DFT results

Mo(CO)6 adsorbed on a full inhibitor layer of butylamine (bound by BuNH2 → C4H10N* + ½ H2; 5.6 per nm²), less one molecule per cell, on bare TiN(100) slab (lateral cell area: 1.78 nm²) was studied in r²SCAN+rVV10 (remark: not checked against measurements; the adsorbed precursor has a lower state, perhaps behind a barrier), where its adsorption energy for molecular (undissociated) adsorption, negative if favorable equals -0.48 eV. Within transition-state theory on rev-vdW-DF2//r²SCAN+rVV10, the reaction Ru(EtCp)2 → C14H17Ru* + H* (by C-H scission; Ru(EtCp)2 = bis(ethylcyclopentadienyl)ruthenium) at a full inhibitor layer of octylphosphonic acid (bound by OctPO3H2 → PC8H18O3* + ½ H2; 5.4 per nm²), less one molecule per cell, on bare copper(111) (1.48 nm² supercell, gas pressure 10 Pa) (remark: not checked against measurements; from a constrained structure, not a true saddle; the final products' energy is unknown; the inhibitors move aside, over an unknown barrier; the reference layer relaxed to a lower form; with estimated vibrations) is found to have a log10 of net reaction events per site per second at 150 °C, disregarding competing reactions of -40.4, a log10 of net reaction events per site per second at 250 °C, disregarding competing reactions of -32.8 and a log10 of net reaction events per site per second at 350 °C, disregarding competing reactions of -27.6. The reaction O-H* + Hf(NMe2)4 → O-Hf(NMe2)3* + HNMe2 (Hf(NMe2)4 = tetrakis(dimethylamido)hafnium) at a full inhibitor layer of isopropanol (bound by iPrOH + OH* → C3H7O* + H2O; 5.0 per nm²), less one molecule per cell, on amorphous HfO2 with 6.7 OH/nm² (lateral cell area: 1.19 nm²) was studied in HSE06-D3(BJ)//r²SCAN+rVV10 (remark: not checked against measurements; one patch of a glass that a learned potential made), where its ETS − E(separated reactants) equals 1.88 eV, its activation barrier relative to the adsorbed state equals 2.63 eV, its shift of the transition-state energy by the inhibitor, inhibited less uninhibited surface, each at its best site equals 3.93 eV, its reaction energy with the products still adsorbed, referenced to the separated reactants equals 1.16 eV and its reaction energy from the separated reactants to the separated products equals 0.91 eV. Within rev-vdW-DF2//r²SCAN+rVV10, the reaction MoCl5 → MoCl5* (between the inhibitors) at a full inhibitor layer of CF3C2H4SH (bound by CF3C2H4SH → C3H4SF3* + ½ H2; 6.1 per nm²), less one molecule per cell, on bare tungsten(110) (lateral cell area: 1.48 nm²) (remark: not checked against measurements; the inhibitors move aside, over an unknown barrier; the reference layer relaxed to a lower form; the top may be a constrained point on the way into the layer) is found to have an ETS − E(separated reactants) of 1.35 eV and an activation barrier relative to the adsorbed state of 1.78 eV. The reaction O-H* + Ru(EtCp)2 → O-Ru(EtCp)* + EtCpH (Ru(EtCp)2 = bis(ethylcyclopentadienyl)ruthenium) at a full inhibitor layer of (dimethylamino)dimethyl(3,3,3-trifluoropropyl)silane (bound by SiMe2(C2H4CF3)(NMe2) + H* → SiC5H10F3* + C2H7N; 2.1 per nm²), less one molecule per cell, on amorphous SiO2 with 4.1 OH/nm² (1.45 nm² supercell, gas pressure 10 Pa) was studied in transition-state theory on optB88-vdW//r²SCAN+rVV10 (remark: not checked against measurements; one patch of a glass that a learned potential made; the slab has a lower form; with estimated vibrations), where its Arrhenius desorption energy E_des of the gaseous product, T = 250 °C equals 1.40 eV and its log10[k_des(product) (s⁻¹)] at 250 °C equals 7.0. (cyclopentadienyl)tris(dimethylamido)hafnium adsorbed on a full inhibitor layer of butyltrihydroxysilane (bound by Si(nBu)(OH)3 → SiC4H11O3* + ½ H2; 5.1 per nm²), less one molecule per cell, on bare ruthenium(0001) (1.57 nm² supercell, gas pressure 10 Pa) was studied in transition-state theory on optB88-vdW//r²SCAN+rVV10 (remark: not checked against measurements; the reference layer relaxed to a lower form; with estimated vibrations), where its log10 of the equilibrium fractional coverage by the intact molecule at 250 °C, ignoring reactions equals -7.0.